{"formula": "Ag in fcc Ir (at the Σ5 (001) twist GB)", "case": "dopant on Ir site, 1.35 dopant atoms/nm²", "xc": "r2SCAN", "shortest Ag–Ir interatomic distance [Å]": 2.79, "Bader charge on the silver solute [e]": 0.22, "extra boundary-normal displacement of the grains compared with the clean boundary (positive = expansion) [Å]": 0.02}
{"formula": "bare InP(110)", "case": "Cl atom (in ClH2Si; bonded to Si) of reacted SiH2Cl2 (split into ClH2Si (on P) and Cl (on In)), coverage 0.68 per nm²", "xc": "PBEsol ΔSCF on r²SCAN+rVV10 geometries", "remark": "its lab check passed, but had no case like this; other products may be lower", "BE(Cl 2p3/2) relative to E_vac of the surface prior to adsorption (single-line experimental calibration) [eV]": 204.81}
{"formula": "perovskite CaTiO3 with 1 substitutional Zn_Ti and 1 V_O in 8 formula units", "case": "lowest-energy configuration found, zero stress, space group P1", "xc": "PBEsol", "remark": "not checked against measurements", "theoretical band-gap energy [eV]": 1.7}
{"formula": "Si(110) surface with all other sites capped by H", "case": "band of the Si-H stretch of SiH bonded to Ge and two Si (one mode per cell) at the reacting site after the step SiH2Cl2(g) → SiH2Cl* + Cl* (at two bonded surface atoms (bare Si and bare Ge)), cell covering 1.3 square nanometres", "xc": "rev-vdW-DF2", "remark": "not checked against measurements; the product may have lower forms", "surface-normal component of the infrared intensity per cell [km/mol]": 4.3}
{"formula": "otherwise H-covered AlN(0001)-2×2 with N adatoms", "case": "reaction OH* + H* → H2O(g) (recombinative desorption) at an adatom and the nearest rest atom (N-H and Al-OH), 1.00 nm² cell", "xc": "r²SCAN+rVV10", "remark": "not checked against measurements; other bonds change too", "reaction energy to the separated products [eV]": 4.33, "reaction energy to the adsorbed products, before desorption [eV]": 1.67, "ΔE_des of the gaseous product [eV]": 2.66}
{"formula": "cubic NiAl (nickel monoaluminide)", "sg": "No. 221", "case": "In diffusion via vacancies, from substitutional In on the Ni sublattice plus an Ni vacancy, the most stable pair having In on an Al site", "xc": "PBEsol on r²SCAN geometries", "remark": "not checked against measurements; the host rearranges differently round the pair and the lone vacancy", "E_b(solute–vacancy), with E_b > 0 for attraction [eV]": 0.36}
{"formula": "the reaction CH3CHCH2* → CH3CHCH* + H* on Si/Ti-terminated C54-TiSi2(131) (axes a < b < c)", "xc": "harmonic transition-state theory on rev-vdW-DF2", "remark": "this method missed its lab check on barriers", "base-10 logarithm of the forward reaction rate constant in s⁻¹ at 200 °C": 5.6, "base-10 logarithm of the forward reaction rate constant in s⁻¹ at 300 °C": 6.9, "base-10 logarithm of the forward reaction rate constant in s⁻¹ at 400 °C": 7.8, "log10 of the reverse rate coefficient in s⁻¹ per surface site at 300 °C, for unit coverages of the reacting species": 4.9, "base-10 logarithm of the reactive sticking coefficient at 300 °C": -0.5}
{"formula": "HCOOH adsorbed on the Ru(0001) surface precovered with 2.9 × 10^14 PF3/cm²", "case": "1.02 nm² of surface per periodic cell", "xc": "optB88-vdW//rev-vdW-DF2", "remark": "the same calculation in rev-vdW-DF2 missed its lab check on clean surfaces", "E_ads (negative if bound) [eV]": -1.02, "adsorption energy difference from the bare surface (positive if weaker) [eV]": -0.16}
{"formula": "amorphous InGaZnO_x (In/Ga/Zn molar ratio 1/3/6)", "case": "Zn atom (bonded to 3 O; to 4 O without the defect; 1.88 Å from the defect) at an O vacancy (charge 0; the missing O was bonded to 4 Zn; nearest metals Zn at 1.6 Å, Zn at 1.8 Å, Zn at 1.9 Å, Zn at 2.6 Å and Ga at 3.5 Å)", "xc": "r2SCAN", "remark": "not checked against measurements; a learned potential made the glass; with the core hole its sign may differ", "Zn 1s binding energy shift in the initial-state approximation, relative to the Zn mean in the pristine film [eV]": 0.58, "Zn 1s binding energy shift without final-state effects, relative to the same atom in the absence of the defect [eV]": 0.79}
{"formula": "hydroxylated α-Al2O3(0001), with 15.3 bridging OH per nm²", "case": "reaction O-H* + O-Al(iBu)2* → (O)2Al(iBu)* + isobutane (later ligand exchange; following O-H* + Al(iBu)3 → O-Al(iBu)2* + isobutane; the grafted Al is bonded to one O and one OH of the surface), calculated in a cell of 1.37 square nanometers", "xc": "HSE06-D3(BJ)//r²SCAN+rVV10", "remark": "r2SCAN+rVV10 missed its lab check on barriers", "activation energy [eV]": 0.86, "E(TS) − E(adsorbed products) [eV]": 0.90}
{"formula": "the gas-phase dissociation LaCl3(CO)⁺ → LaCl3 + CO⁺", "xc": "ωB97M-V//ωB97X-D3(BJ)", "remark": "not checked against measurements", "ΔE of dissociation at 0 K [eV]": 4.67}
{"formula": "a-Si3N4 surface at coverages of 4.3 nm⁻² for NH2 and 4.3 nm⁻² for NH", "case": "etch step (*N)SiF3 + HF(g) + NH3(g) → *NH + NH3(g) + SiF4(g) (HF breaking the last Si-N back bond, with NH3 as the proton's relay; once the site has reacted with 2 HF), initial coordination shell of the reacting Si: 3 F at 1.57, 1.58 and 1.59 Å plus 1 N at 1.68 Å, scissile bond 1.68 Å, supercell area 1.16 nm²", "xc": "r²SCAN+rVV10", "remark": "its edge-sharing tetrahedra may be unusually reactive; one patch of a glass that a learned potential made; one site of one small amorphous model; the reference surface relaxed to a lower form; the surface is metastable, as it has a lower form", "theoretical electronic band gap of the thin slab model at the end of the step, including surface states, with any evolved gas removed [eV]": 4.03}
{"formula": "h-BN (monolayer, free-standing), defect: Hf_B", "xc": "dielectric-dependent range-separated hybrid r²SCAN", "remark": "depends on the cell's size; the electrons may not be bound; the conduction band edge is a weakly bound state; such values missed their lab check", "acceptor level (0/1−) below E_c [eV]": 0.60}
{"formula": "c-indium oxide", "case": "N dopant on an O site complexed with a N dopant on an O site, charge +2, spin 1, about C2 symmetry, nucleus: In with 4 O at 2.10 to 2.14 Å and 2 N at 2.25 Å, 2.25 Å from the atom with the most spin", "xc": "HSE06", "NQCC of ¹¹⁵In [MHz]": 202, "electric field gradient asymmetry parameter": 0.55, "Voronoi spin population of the atom [electrons]": 0.017, "integrated s spin density inside the atomic PAW sphere [electrons]": -0.011, "p-orbital spin population in the atom's PAW sphere [electrons]": -0.004, "d-orbital spin population in the atom's PAW sphere [electrons]": 0.020}
{"formula": "the aqueous cleavage of the Si-O bond of SiH(GeH3)2-OH (a cluster model of SiGe) by F⁻", "case": "3 further explicit waters, etchant at 1 mol/L, associative path", "xc": "ωB97M-V/C-PCM//B3LYP-D4", "remark": "this method missed its lab check; the change with temperature is unreliable; rough, as its top isn't a saddle", "decadic logarithm of the Eyring–Polanyi rate per bond in s⁻¹ at 80 °C with etchant at 1 mol dm⁻³": -1.4}
{"formula": "HfZrO4 (HZO)", "sg": "No. 7", "case": "O monovacancy complexed with an Al dopant on a Zr site, polar orthorhombic phase, Hf and Zr in alternate (001) planes, charge 0, spin 1/2, on the O site with 2 Hf and 2 Zr at a mean 2.19 Å, about C1 symmetry, nucleus: Zr with 6 O at 2.04 to 2.24 Å, with the most spin", "xc": "r²SCAN on HSE06 geometries", "remark": "not checked against measurements", "⁹¹Zr quadrupole coupling constant C_Q [MHz]": -47.3}
{"formula": "4H-silicon carbide", "case": "Mg dopant on a Si site complexed with a Mg dopant on a Si site, energetically preferred configuration in each charge state", "xc": "r2SCAN", "remark": "the spin is unsure; not checked against measurements", "algebraically smallest eigenvalue of P_ij, the elastic dipole tensor, in the 0 charge state (positive if the crystal expands) [eV]": 16.8, "second-largest principal component of the elastic dipole tensor for charge state 0 (positive if the defect expands the lattice) [eV]": 20.7, "maximum eigenvalue of the elastic dipole tensor P_ij for q = 0 (positive = expansive) [eV]": 25.1}
{"formula": "single Co adatom at a close-packed step on the Rh(100) surface", "xc": "RPBE", "step-foot site energy referenced to the terrace [eV]": -0.281}
{"formula": "a rearranged form of hydroxylated tetragonal SrTiO3(001), SrO-ended, with OH that bridge two Sr and lattice OH, after adsorbing 1.7 HCl per nm²", "case": "1.21 nm² cell", "xc": "r²SCAN+rVV10", "remark": "a rebuilt layer, which a real surface needn't reach; from a provisional projection", "average O-Sr back-bond ICOHP before surface modification (bonds that stay intact, surface O that receives 1 added H) [eV]": -1.12, "post-modification mean ICOHP of surviving back bonds to Sr at surface O bonded to 1 added H [eV]": -0.87}
{"formula": "clean Ag(111) surface with adsorbed CH3CO2H", "case": "0.87 intact molecules per nm²", "xc": "r²SCAN+rVV10", "surface deformation energy [eV]": 0.01, "E_def(adsorbate) [eV]": 0.03, "adsorbate-surface interaction energy E_int at the adsorbed geometry [eV]": -0.57, "ΔE_c,nl on adsorption (nonlocal dispersion term) [eV]": -0.23}
{"formula": "wurtzite AlN with Ga on 12.5% of the cation sites and Lu on 12.5% of the cation sites", "case": "stress-free, one quasi-random Al36Ga6Lu6N48 cell, uniform polarization reversal through the layered hexagonal structure", "xc": "HSE06 on r²SCAN+rVV10 geometries", "remark": "not checked against measurements", "ferroelectric switching barrier [meV per formula unit]": 230.2}
{"formula": "hexagonal TaN (tantalum nitride)", "sg": "No. 189", "case": "He(i) migration", "xc": "r²SCAN+rVV10 on rescaled r²SCAN geometries", "remark": "not checked against measurements", "diffusion barrier along [001] without ZPE correction [eV]": 0.15, "migration energy E_m along [001] including r2SCAN ZPE [eV]": 0.18}
{"formula": "gaseous O2", "case": "10 Pa mixed with 100 Pa of N2", "xc": "unimolecular rate theory on CCSD(T)//PBE0-D3(BJ)", "remark": "the same calculation in ωB97M-V missed its lab check on main-group rates; the program warned about an electronic state", "log10 of an upper bound on the summed rates of all one-step unimolecular decomposition channels in s⁻¹ at 100 °C": -59.9, "log10 of an upper bound on the summed rates of all one-step unimolecular decomposition channels in s⁻¹ at 200 °C": -45.8, "log10 of an upper bound on the summed rates of all one-step unimolecular decomposition channels in s⁻¹ at 300 °C": -36.7, "log10 of an upper bound on the summed rates of all one-step unimolecular decomposition channels in s⁻¹ at 400 °C": -30.2}
{"formula": "CH3OH* → CH3O* + H* on Mo(110) already carrying 5.3 × 10¹⁴ Cl adatoms/cm²", "case": "1.12 nm² of surface per periodic cell", "xc": "harmonic transition-state theory on RPBE//rev-vdW-DF2", "remark": "the layer rearranges into a higher form than its reference, and a lower one may exist", "base-10 logarithm of the forward reaction rate constant in s⁻¹ at 200 °C": 7.7, "base-10 logarithm of the forward reaction rate constant in s⁻¹ at 300 °C": 8.7, "base-10 logarithm of the forward reaction rate constant in s⁻¹ at 400 °C": 9.4, "log10 of the reverse rate coefficient in s⁻¹ per surface site at 300 °C, for unit coverages of the reacting species": 1.0}
{"formula": "amorphous InZnO_x (In/Zn = 5/1)", "case": "In atom (bonded to 5 O; 3.80 Å from the defect) at an O vacancy (charge +2; the missing O was bonded to 3 In; nearest metals In at 2.2 Å, In at 2.4 Å, In at 2.7 Å, Zn at 2.9 Å and In at 3.4 Å)", "xc": "r2SCAN", "remark": "such values missed their lab check, which had only other elements; a learned potential made the glass", "¹¹⁵In nuclear quadrupole coupling constant (C_Q) [MHz]": 120, "quadrupolar asymmetry parameter η_Q": 0.41}
{"formula": "tetragonal TiAl (titanium aluminide)", "sg": "No. 123", "case": "isolated [110] nanowire with a diameter of 1.14 nm, made, Al9Ti9 repeat unit of 18 atoms, indices of the 4-atom cell", "xc": "RPBE on rescaled r²SCAN geometries", "remark": "this method missed its lab check on elements' work functions", "electron work function [eV]": 3.95}
{"formula": "interstitial Co in amorphous GeS2", "case": "in charge state +1, E_F = (E_VBM + E_CBM)/2, averaged over the most favourable site per cell", "xc": "HSE06 on r²SCAN geometries", "remark": "not checked against measurements; a learned potential made the glass; the guest binds to a flaw of the glass in some cells; charge or spin leaves the guest in some cells", "solution energy (atomic Co reference) [eV]": -3.54}
{"formula": "wurtzite GaN", "sg": "P63mc", "case": "Tc on Ga's site, charge +1, spin 1/2, about Cs symmetry, nucleus: Tc with 4 N at 1.92 to 2.01 Å, part of the defect and with the most spin", "xc": "DD-PBE0 on HSE06 geometries", "remark": "transition-metal guests' couplings missed their lab check; the orbital term is left out, and may be large", "⁹⁹Tc Fermi contact coupling [MHz]": -260, "technetium-99 anisotropic hyperfine coupling b (A∥ = a + 2b) [MHz]": 122}
{"formula": "vitreous Zn2SiO4", "case": "reaction Zn-O + HCl → Zn-Cl + H-O of one molecule with one Zn-O bond, at one 3.36 Å bond picked for a low transition state, with the attacked Zn bonded to 3 O, and the leaving O to 1 Si and 2 Zn at angles of 64°, 113° and 139° to the bond, in the product", "xc": "r²SCAN+rVV10", "remark": "a learned potential made the glass; other bonds change too; the molecule falls apart with no barrier; the attacked bond doesn't fully break", "Bader charge on Zn at the site of attack [e]": 1.30, "Bader charge of the leaving oxygen [e]": -1.49, "Bader charge of the chlorine from the molecule [e]": -0.63, "transferred-H Bader charge [e]": 0.69}
{"formula": "pristine W(110)", "case": "band of the antisymmetric N-C stretch of CH3 bonded to N (mixed with the rock of CH3 bonded to N; the higher in wavenumber of 2 such; one mode per cell) at the reacting site after the step SiMe3(NMe2) → SiMe3* + NMe2*, cell covering 1.1 square nanometres", "xc": "r²SCAN+rVV10", "remark": "the product may have lower forms", "bond length averaged over the stretching bonds [Å]": 1.473, "bond-parallel Cartesian force constant k_∥ between the two bonded atoms [eV/Å²]": 17.1, "relative contribution of the named vibration to the band [%]": 49}
{"formula": "second transition state in the aqueous cleavage of the Si-Si bond of Si(SiH3)2F-SiH3 (a cluster model of silicon) by acid hydrolysis with H3O⁺", "case": "3 further explicit waters, etchant at 1 mol/L, associative path; at this point: Si-Si breaks and 2 H transfers", "xc": "ωB97M-V/SMD//B3LYP-D4", "bond order (Wiberg) of the Si–Si linkage to the departing fragment": 0.31, "q_IAO(central Si) [e]": 0.98, "IAO charge on the leaving Si [e]": -0.17}
{"formula": "the aqueous oxidation of the Si-Si bond of SiH(SiH3)(OH)-SiH3 (a cluster model of silicon) by peracetic acid with HF", "case": "3 further explicit waters, etchant at 1 mol/L, its parts already together, multistep oxidation", "xc": "LC-ωPBE-D3(BJ)/SMD//B3LYP-D4", "remark": "this method missed its lab check", "Gibbs free energy barrier at 25 °C (largest rise from the reactants or any preceding minimum) [kJ/mol]": 93.3, "base-10 logarithm of the per-bond Eyring rate in s⁻¹ at 25 °C and a pre-associated etchant concentration of 1 mol L⁻¹": -3.6}